Computed values

| crystal | space group | system | method | remark | ionization potential [eV] | measured |
|---|---|---|---|---|---|---|
| Ge | - | (111)-oriented surface, 16.4 Å thick hydrogen-passivated film | DFT (PBE) | - | 4.21 | - |
| trigonal Al2NP | #156 | (11-20)-oriented surface, 15.7-Å-thick slab | PW91 | - | 4.79 | - |
| orthorhombic MgGeN2 | #33 | (100)-oriented surface, 5.5-Å-thick slab | r2SCAN+D3(BJ)-ATM | - | 5.08 | - |
| trigonal ZnHgSSe | #156 | (11-20)-oriented surface, 6.1-Å-thick slab | DFT (PBEsol) | - | 5.82 | - |
| tetragonal SrBaO2 | #123 | (110)-oriented surface, 8.0-Å-thick slab | DFT (PBEsol) | - | 3.05 | - |
| W2SeTe3 | - | 2D form | DFT-LDA | doubtful | 4.69 | - |
| MgO | - | (110) thin film, ≈8 Å thick, Mg → Cd substitution at the outermost Mg sites | DFT (PBE) | - | 5.23 | - |
| monoclinic Bi3SbTe6 | #8 | 2D form, 2-layer-thick film | rVV10 | doubtful | 5.21 | - |
| stishovite (SiO2) | #136 | (101)-oriented surface, 11.3-Å-thick slab | HSE06@PBE | - | 8.39 | SiO2 (amorphous): ionisation energy = 9.4 eV |
| orthorhombic CaI2 | #58 | (001)-oriented surface, 9.1-Å-thick slab | DFT (PBEsol) | - | 6.23 | - |
| In3PAsSb | Imm2 | (100) surface, 8.6 Å film | r2SCAN meta-GGA | - | 4.86 | - |
| Cd3SeS2 | Cmc21 | (110) surface, 12.6 Å film | DFT (PBEsol) | - | 5.96 | - |
| orthorhombic ZnSiN2 | #33 | (100)-oriented surface, 13.1-Å-thick slab | DFT (PBE) | - | 5.63 | - |
| Sc2GaN3 | I4/mmm | (001) surface, 13.2 Å film | DFT (PBEsol) | - | 3.51 | - |
| ZrO2 | - | (100) thin film, ≈9 Å thick, Zr → Hf substitution at the outermost Zr sites | DFT (PBE) | - | 5.16 | - |
| rhombohedral Ga2TeSe | #160 | 2D form, layer number N = 1 | rSCAN | doubtful | 5.43 | - |
| rhombohedral Sb2S3 | #166 | 2D form, 3-layer-thick film | PBE+D3 | - | 5.73 | - |
| trigonal Mg4H2O5 | #164 | 2D form, layer number N = 1 | r2SCAN+rVV10 | - | 3.89 | - |
| trigonal GaAl2NP2 | #156 | (11-20)-oriented surface, 5.5-Å-thick slab | HSE03 | - | 5.82 | - |
| rhombohedral Zn3Mg2Te5 | #160 | (010)-oriented surface, 4.4-Å-thick slab | r2SCAN+D4 | - | 5.87 | - |
| trigonal BiTeI | #156 | 2D form, 2-layer-thick film | HSE06@PBE | doubtful | 5.46 | - |
| In8Se4Te3S | - | 2D form | HSE06 hybrid DFT | doubtful | 6.11 | - |
| cubic C | #227 | (111)-oriented surface, 10.3 Å thick hydrogen-passivated film | DFT (PBEsol) | - | 3.46 | - |
| GaS | P63mc | sheet, 2 layers | HSE06@PBE | - | 6.43 | GaS (P63/mmc): ionisation energy = 6.5 eV |
| rhombohedral In2CTe | #160 | (11-20)-oriented surface, 8.0-Å-thick slab | DFT (PBE) | - | 4.86 | - |
| monoclinic Zn2Na2S3 | #14 | (010)-oriented surface, 7.1-Å-thick slab | DFT (PBE) | - | 4.82 | - |
| tetragonal AuKCl4 | #140 | (100)-oriented surface, 3.5-Å-thick slab | PW91 | - | 6.79 | - |
| anatase HfO2 | - | (001)-oriented surface, 7.8-Å-thick slab | DFT (PBE) | - | 5.91 | - |
| monoclinic Sb4SeTe5 | #10 | 2D form, layer number N = 1 | DFT-LDA | - | 4.96 | - |
| Ga4TeS3 | - | 2D form | r2SCAN meta-GGA | doubtful | 5.90 | - |
| InS | P63/mmc | sheet, 2 layers | DFT-LDA | - | 6.17 | - |
| Ga3In3S3Te2Se | - | 2D form | DFT-LDA | doubtful | 5.61 | - |